## interstitial O near the interface of amorphous HfO2 on amorphous In3GaZn2O8, 1.8 Å into the amorphous In3GaZn2O8 from interface 1, bonded to 1 Hf + 1 O at charge +2, bonded to 1 Hf + 2 Zn at charge -2
HSE06 results
remark: one site in one model; a metastable level; the glass itself may hold the carrier; its depth differs with its charge; this method missed its lab check; includes rebonding
E − E$_{V}$ of amorphous In$_{3}$GaZn$_{2}$O$_{8}$ for the vertical +2 → +1 transition: 2.32 eV
Franck-Condon relaxation energy in charge state +1 after the vertical transition from +2: 1.77 eV
configuration coordinate displacement ΔQ for the +2/+1 transition: 7.7 amu^½ Å